Calculated properties

gaseous SiCl(NHMe), name: chloro(methylamido)silicon by binary-encounter-Bethe (BEB) theory on G0W0 levels//ωB97X-D3(BJ) (remark: not checked against measurements) => total electron-impact ionization cross section at 70 eV 12.5 Å², total electron-impact ionization cross section at 100 eV 11.9 Å², total electron-impact ionization cross section at 200 eV 9.13 Å², total electron-impact ionization cross section at 500 eV 5.22 Å², total electron-impact ionization cross section at 1000 eV 3.13 Å²
gaseous InMe2Ph, name: dimethyl(phenyl)indium by binary-encounter-Bethe (BEB) theory on G0W0 levels//ωB97X-D3(BJ) (remark: not checked against measurements) => total electron-impact ionization cross section at 70 eV 25.7 Å², total electron-impact ionization cross section at 100 eV 24.8 Å², total electron-impact ionization cross section at 200 eV 19.6 Å², total electron-impact ionization cross section at 500 eV 11.6 Å², total electron-impact ionization cross section at 1000 eV 7.05 Å²
gaseous Zn(vinyl)2, name: divinylzinc by binary-encounter-Bethe (BEB) theory on G0W0 levels//ωB97X-D3(BJ) (remark: not checked against measurements) => total electron-impact ionization cross section at 70 eV 13.3 Å², total electron-impact ionization cross section at 100 eV 13.1 Å², total electron-impact ionization cross section at 200 eV 10.8 Å², total electron-impact ionization cross section at 500 eV 6.74 Å², total electron-impact ionization cross section at 1000 eV 4.24 Å²
gaseous Sn(nBu)Cl2, name: butyldichlorotin by binary-encounter-Bethe (BEB) theory on G0W0 levels//ωB97X-D3(BJ) (remark: not checked against measurements) => total electron-impact ionization cross section at 70 eV 22.9 Å², total electron-impact ionization cross section at 100 eV 21.8 Å², total electron-impact ionization cross section at 200 eV 16.6 Å², total electron-impact ionization cross section at 500 eV 9.48 Å², total electron-impact ionization cross section at 1000 eV 5.67 Å²
gaseous MgCp(OtBu), name: (tert-butoxo)(cyclopentadienyl)magnesium by binary-encounter-Bethe (BEB) theory on G0W0 levels//ωB97X-D3(BJ) (remark: not checked against measurements) => total electron-impact ionization cross section at 70 eV 28.3 Å², total electron-impact ionization cross section at 100 eV 27.4 Å², total electron-impact ionization cross section at 200 eV 21.6 Å², total electron-impact ionization cross section at 500 eV 12.6 Å², total electron-impact ionization cross section at 1000 eV 7.59 Å²
gaseous Co(EtCp)(OH), name: (ethylcyclopentadienyl)(hydroxo)cobalt by binary-encounter-Bethe (BEB) theory on G0W0 levels//ωB97X-D3(BJ) (remark: not checked against measurements) => total electron-impact ionization cross section at 70 eV 22.4 Å², total electron-impact ionization cross section at 100 eV 22.4 Å², total electron-impact ionization cross section at 200 eV 18.7 Å², total electron-impact ionization cross section at 500 eV 11.5 Å², total electron-impact ionization cross section at 1000 eV 7.12 Å²
gaseous MoO2S, name: dioxosulfidomolybdenum by binary-encounter-Bethe (BEB) theory on G0W0 levels//ωB97X-D3(BJ) (remark: not checked against measurements) => total electron-impact ionization cross section at 70 eV 11.6 Å², total electron-impact ionization cross section at 100 eV 11.4 Å², total electron-impact ionization cross section at 200 eV 9.26 Å², total electron-impact ionization cross section at 500 eV 5.56 Å², total electron-impact ionization cross section at 1000 eV 3.40 Å²
gaseous PtMe3(NH2), name: amidotrimethylplatinum by binary-encounter-Bethe (BEB) theory on Hartree-Fock orbitals with an ωB97M-V threshold (remark: not checked against measurements) => total electron-impact ionization cross section at 70 eV 17.6 Å², total electron-impact ionization cross section at 100 eV 17.3 Å², total electron-impact ionization cross section at 200 eV 13.9 Å², total electron-impact ionization cross section at 500 eV 8.22 Å², total electron-impact ionization cross section at 1000 eV 5.00 Å²
gaseous Ti(SMe)4, name: tetrakis(methanethiolato)titanium by binary-encounter-Bethe (BEB) theory on G0W0 levels//ωB97X-D3(BJ) (remark: not checked against measurements) => total electron-impact ionization cross section at 70 eV 33.5 Å², total electron-impact ionization cross section at 100 eV 31.7 Å², total electron-impact ionization cross section at 200 eV 24.1 Å², total electron-impact ionization cross section at 500 eV 13.7 Å², total electron-impact ionization cross section at 1000 eV 8.21 Å²
gaseous OsOCl2, name: dichlorooxoosmium by binary-encounter-Bethe (BEB) theory on G0W0 levels//ωB97X-D3(BJ) (remark: not checked against measurements) => total electron-impact ionization cross section at 70 eV 13.6 Å², total electron-impact ionization cross section at 100 eV 13.3 Å², total electron-impact ionization cross section at 200 eV 10.6 Å², total electron-impact ionization cross section at 500 eV 6.27 Å², total electron-impact ionization cross section at 1000 eV 3.81 Å²
gaseous Se(SiH3)2, name: bis(silyl)selenium by binary-encounter-Bethe (BEB) theory on G0W0 levels//ωB97X-D3(BJ) (remark: not checked against measurements) => total electron-impact ionization cross section at 70 eV 13.6 Å², total electron-impact ionization cross section at 100 eV 12.5 Å², total electron-impact ionization cross section at 200 eV 9.11 Å², total electron-impact ionization cross section at 500 eV 4.99 Å², total electron-impact ionization cross section at 1000 eV 2.94 Å²
gaseous SiMe(CF3), name: methyl(trifluoromethyl)silicon by binary-encounter-Bethe (BEB) theory on G0W0 levels//ωB97X-D3(BJ) (remark: not checked against measurements) => total electron-impact ionization cross section at 70 eV 11.0 Å², total electron-impact ionization cross section at 100 eV 11.1 Å², total electron-impact ionization cross section at 200 eV 9.45 Å², total electron-impact ionization cross section at 500 eV 5.89 Å², total electron-impact ionization cross section at 1000 eV 3.66 Å²
gaseous Mn(SiH3)(CO)5, name: pentacarbonyl(silyl)manganese by binary-encounter-Bethe (BEB) theory on G0W0 levels//ωB97X-D3(BJ) (remark: not checked against measurements) => total electron-impact ionization cross section at 70 eV 22.3 Å², total electron-impact ionization cross section at 100 eV 22.6 Å², total electron-impact ionization cross section at 200 eV 19.2 Å², total electron-impact ionization cross section at 500 eV 12.0 Å², total electron-impact ionization cross section at 1000 eV 7.44 Å²
gaseous AlMe2(NHMe), name: dimethyl(methylamido)aluminium by binary-encounter-Bethe (BEB) theory on G0W0 levels//ωB97X-D3(BJ) (remark: not checked against measurements) => total electron-impact ionization cross section at 70 eV 15.6 Å², total electron-impact ionization cross section at 100 eV 14.9 Å², total electron-impact ionization cross section at 200 eV 11.6 Å², total electron-impact ionization cross section at 500 eV 6.65 Å², total electron-impact ionization cross section at 1000 eV 3.99 Å²
gaseous Pd(PF3)3, name: tris(trifluorophosphine)palladium by binary-encounter-Bethe (BEB) theory on G0W0 levels//ωB97X-D3(BJ) (remark: not checked against measurements) => total electron-impact ionization cross section at 70 eV 22.5 Å², total electron-impact ionization cross section at 100 eV 23.7 Å², total electron-impact ionization cross section at 200 eV 21.2 Å², total electron-impact ionization cross section at 500 eV 13.7 Å², total electron-impact ionization cross section at 1000 eV 8.69 Å²
gaseous TeCl(OEt), name: chloro(ethoxo)tellurium by binary-encounter-Bethe (BEB) theory on G0W0 levels//ωB97X-D3(BJ) (remark: not checked against measurements) => total electron-impact ionization cross section at 70 eV 16.1 Å², total electron-impact ionization cross section at 100 eV 15.4 Å², total electron-impact ionization cross section at 200 eV 12.0 Å², total electron-impact ionization cross section at 500 eV 6.90 Å², total electron-impact ionization cross section at 1000 eV 4.15 Å²
gaseous YH2(NH2), name: amidodihydridoyttrium by binary-encounter-Bethe (BEB) theory on G0W0 levels//ωB97X-D3(BJ) (remark: not checked against measurements) => total electron-impact ionization cross section at 70 eV 9.25 Å², total electron-impact ionization cross section at 100 eV 8.72 Å², total electron-impact ionization cross section at 200 eV 6.68 Å², total electron-impact ionization cross section at 500 eV 3.83 Å², total electron-impact ionization cross section at 1000 eV 2.30 Å²
gaseous WO(NH2), name: amidooxotungsten by binary-encounter-Bethe (BEB) theory on G0W0 levels//ωB97X-D3(BJ) (remark: not checked against measurements) => total electron-impact ionization cross section at 70 eV 10.2 Å², total electron-impact ionization cross section at 100 eV 9.97 Å², total electron-impact ionization cross section at 200 eV 8.04 Å², total electron-impact ionization cross section at 500 eV 4.81 Å², total electron-impact ionization cross section at 1000 eV 2.94 Å²
gaseous CMe, name: methylcarbon by binary-encounter-Bethe (BEB) theory on G0W0 levels//ωB97X-D3(BJ) (remark: not checked against measurements) => total electron-impact ionization cross section at 70 eV 5.26 Å², total electron-impact ionization cross section at 100 eV 5.09 Å², total electron-impact ionization cross section at 200 eV 3.99 Å², total electron-impact ionization cross section at 500 eV 2.32 Å², total electron-impact ionization cross section at 1000 eV 1.40 Å²
gaseous Si(OH)2(OEt), name: ethoxodihydroxosilicon by binary-encounter-Bethe (BEB) theory on G0W0 levels//ωB97X-D3(BJ) (remark: not checked against measurements) => total electron-impact ionization cross section at 70 eV 14.3 Å², total electron-impact ionization cross section at 100 eV 14.3 Å², total electron-impact ionization cross section at 200 eV 11.7 Å², total electron-impact ionization cross section at 500 eV 7.05 Å², total electron-impact ionization cross section at 1000 eV 4.31 Å²
gaseous BCl(AsH3), name: (arsine)chloroboron by binary-encounter-Bethe (BEB) theory on G0W0 levels//ωB97X-D3(BJ) (remark: not checked against measurements) => total electron-impact ionization cross section at 70 eV 10.9 Å², total electron-impact ionization cross section at 100 eV 10.2 Å², total electron-impact ionization cross section at 200 eV 7.59 Å², total electron-impact ionization cross section at 500 eV 4.23 Å², total electron-impact ionization cross section at 1000 eV 2.51 Å²
gaseous YCp2(SH), name: bis(cyclopentadienyl)(sulfanyl)yttrium by binary-encounter-Bethe (BEB) theory on Hartree-Fock orbitals with an ωB97M-V threshold (remark: not checked against measurements) => total electron-impact ionization cross section at 70 eV 29.5 Å², total electron-impact ionization cross section at 100 eV 28.4 Å², total electron-impact ionization cross section at 200 eV 22.2 Å², total electron-impact ionization cross section at 500 eV 12.9 Å², total electron-impact ionization cross section at 1000 eV 7.77 Å²
gaseous NiI(NH2), name: amidoiodonickel by binary-encounter-Bethe (BEB) theory on G0W0 levels//ωB97X-D3(BJ) (remark: not checked against measurements) => total electron-impact ionization cross section at 70 eV 11.6 Å², total electron-impact ionization cross section at 100 eV 11.2 Å², total electron-impact ionization cross section at 200 eV 9.16 Å², total electron-impact ionization cross section at 500 eV 5.68 Å², total electron-impact ionization cross section at 1000 eV 3.56 Å²
gaseous WO(OH), name: hydroxooxotungsten by binary-encounter-Bethe (BEB) theory on G0W0 levels//ωB97X-D3(BJ) (remark: not checked against measurements) => total electron-impact ionization cross section at 70 eV 9.14 Å², total electron-impact ionization cross section at 100 eV 9.05 Å², total electron-impact ionization cross section at 200 eV 7.45 Å², total electron-impact ionization cross section at 500 eV 4.53 Å², total electron-impact ionization cross section at 1000 eV 2.79 Å²
gaseous ZnH(hmds), name: (bis(trimethylsilyl)amido)hydridozinc by binary-encounter-Bethe (BEB) theory on G0W0 levels//ωB97X-D3(BJ) (remark: not checked against measurements) => total electron-impact ionization cross section at 70 eV 31.2 Å², total electron-impact ionization cross section at 100 eV 30.2 Å², total electron-impact ionization cross section at 200 eV 24.0 Å², total electron-impact ionization cross section at 500 eV 14.3 Å², total electron-impact ionization cross section at 1000 eV 8.76 Å²
gaseous RuH(hfac)(CO)2, name: dicarbonyl(hexafluoroacetylacetonato)hydridoruthenium by binary-encounter-Bethe (BEB) theory on Hartree-Fock orbitals with an ωB97M-V threshold (remark: not checked against measurements) => total electron-impact ionization cross section at 70 eV 23.0 Å², total electron-impact ionization cross section at 100 eV 24.4 Å², total electron-impact ionization cross section at 200 eV 21.9 Å², total electron-impact ionization cross section at 500 eV 14.2 Å², total electron-impact ionization cross section at 1000 eV 8.98 Å²
gaseous As2H4, name: diarsane by binary-encounter-Bethe (BEB) theory on G0W0 levels//ωB97X-D3(BJ) (remark: not checked against measurements) => total electron-impact ionization cross section at 70 eV 10.2 Å², total electron-impact ionization cross section at 100 eV 9.29 Å², total electron-impact ionization cross section at 200 eV 6.70 Å², total electron-impact ionization cross section at 500 eV 3.65 Å², total electron-impact ionization cross section at 1000 eV 2.14 Å²
gaseous WO2(OMe), name: methoxodioxotungsten by binary-encounter-Bethe (BEB) theory on G0W0 levels//ωB97X-D3(BJ) (remark: not checked against measurements) => total electron-impact ionization cross section at 70 eV 12.2 Å², total electron-impact ionization cross section at 100 eV 12.3 Å², total electron-impact ionization cross section at 200 eV 10.3 Å², total electron-impact ionization cross section at 500 eV 6.36 Å², total electron-impact ionization cross section at 1000 eV 3.93 Å²
gaseous Bi(SH)3, name: tris(sulfanyl)bismuth by binary-encounter-Bethe (BEB) theory on G0W0 levels//ωB97X-D3(BJ) (remark: not checked against measurements) => total electron-impact ionization cross section at 70 eV 18.1 Å², total electron-impact ionization cross section at 100 eV 16.6 Å², total electron-impact ionization cross section at 200 eV 12.1 Å², total electron-impact ionization cross section at 500 eV 6.64 Å², total electron-impact ionization cross section at 1000 eV 3.91 Å²
gaseous CuF(vtms), name: fluoro(vinyltrimethylsilane)copper by binary-encounter-Bethe (BEB) theory on G0W0 levels//ωB97X-D3(BJ) (remark: not checked against measurements) => total electron-impact ionization cross section at 70 eV 21.1 Å², total electron-impact ionization cross section at 100 eV 21.3 Å², total electron-impact ionization cross section at 200 eV 18.1 Å², total electron-impact ionization cross section at 500 eV 11.4 Å², total electron-impact ionization cross section at 1000 eV 7.19 Å²
gaseous AlCl(SH), name: chloro(sulfanyl)aluminium by binary-encounter-Bethe (BEB) theory on G0W0 levels//ωB97X-D3(BJ) (remark: not checked against measurements) => total electron-impact ionization cross section at 70 eV 10.9 Å², total electron-impact ionization cross section at 100 eV 10.1 Å², total electron-impact ionization cross section at 200 eV 7.44 Å², total electron-impact ionization cross section at 500 eV 4.12 Å², total electron-impact ionization cross section at 1000 eV 2.44 Å²
gaseous SnMeI, name: iodo(methyl)tin by binary-encounter-Bethe (BEB) theory on G0W0 levels//ωB97X-D3(BJ) (remark: not checked against measurements) => total electron-impact ionization cross section at 70 eV 13.6 Å², total electron-impact ionization cross section at 100 eV 12.4 Å², total electron-impact ionization cross section at 200 eV 8.93 Å², total electron-impact ionization cross section at 500 eV 4.88 Å², total electron-impact ionization cross section at 1000 eV 2.87 Å²